Calculated properties

formula, theory, remark, result
amorphous Si58B23P19 oxide, r2SCAN+rVV10, a learned potential made the glass, average Born effective charge of B 2.28 e; average Born effective charge of O -1.55 e; average Born effective charge of P 3.37 e; average Born effective charge of Si 3.28 e
amorphous Ti89Si11 oxide, r2SCAN+rVV10, a learned potential made the glass, average Born effective charge of O -2.52 e; average Born effective charge of Si 4.09 e; average Born effective charge of Ti 5.16 e
amorphous Si35.1Y2.2O40.7N21.9, r2SCAN+rVV10, a learned potential made the glass, average Born effective charge of N -2.15 e; average Born effective charge of O -1.81 e; average Born effective charge of Si 3.21 e; average Born effective charge of Y 3.53 e
amorphous Hf23.1Zr5.8Al3.4Si1.7O66.1, r2SCAN+rVV10, a learned potential made the glass, average Born effective charge of Al 3.11 e; average Born effective charge of Hf 4.97 e; average Born effective charge of O -2.43 e; average Born effective charge of Si 3.54 e; average Born effective charge of Zr 5.11 e
amorphous Hf23.3Te10O66.7, r2SCAN+rVV10, a learned potential made the glass, average Born effective charge of Hf 5.02 e; average Born effective charge of O -2.40 e; average Born effective charge of Te 4.32 e
amorphous Hf24.6Lu16.4O29.5N29.5, r2SCAN+rVV10, a learned potential made the glass, average Born effective charge of Hf 4.56 e; average Born effective charge of Lu 3.67 e; average Born effective charge of N -3.20 e; average Born effective charge of O -2.66 e
amorphous B22.1La14.6Si2.8O60.6, r2SCAN+rVV10, a learned potential made the glass, average Born effective charge of B 2.22 e; average Born effective charge of La 4.01 e; average Born effective charge of O -1.92 e; average Born effective charge of Si 3.18 e
amorphous Si21.5O54.8Na23.7, r2SCAN+rVV10, a learned potential made the glass; the cells have voids, average Born effective charge of Na 1.04 e; average Born effective charge of O -1.58 e; average Born effective charge of Si 2.87 e
amorphous Ta18.7Y11.9Hf1.6O67.8, r2SCAN+rVV10, a learned potential made the glass, average Born effective charge of Hf 5.23 e; average Born effective charge of O -2.38 e; average Born effective charge of Ta 5.62 e; average Born effective charge of Y 4.04 e
amorphous ZTO (Sn:Zn = 61:39), r2SCAN+rVV10, a learned potential made the glass, average Born effective charge of O -2.07 e; average Born effective charge of Sn 4.04 e; average Born effective charge of Zn 2.22 e
amorphous Sn19.5Ga10.1W4O66.3, r2SCAN+rVV10, a learned potential made the glass, average Born effective charge of Ga 3.17 e; average Born effective charge of O -2.08 e; average Born effective charge of Sn 4.22 e; average Born effective charge of W 5.61 e
amorphous As28Te65Se7, r2SCAN+rVV10, a learned potential made the glass, average Born effective charge of As 1.13 e; average Born effective charge of Se -1.49 e; average Born effective charge of Te -0.27 e
"an amorphous solid of 30.0% Li2O, 70.0% GeO2 by moles", r2SCAN+rVV10, a learned potential made the glass, average Born effective charge of Ge 3.27 e; average Born effective charge of Li 1.08 e; average Born effective charge of O -1.73 e
amorphous Si oxynitride with 18% N, r2SCAN+rVV10, a learned potential made the glass, average Born effective charge of N -1.99 e; average Born effective charge of O -1.70 e; average Born effective charge of Si 3.21 e
amorphous IZO (In:Zn = 78:22), r2SCAN+rVV10, a learned potential made the glass, average Born effective charge of In 3.25 e; average Born effective charge of O -2.16 e; average Born effective charge of Zn 2.14 e
amorphous Hf55Nb45 oxide, r2SCAN+rVV10, a learned potential made the glass, average Born effective charge of Hf 5.28 e; average Born effective charge of Nb 5.99 e; average Born effective charge of O -2.51 e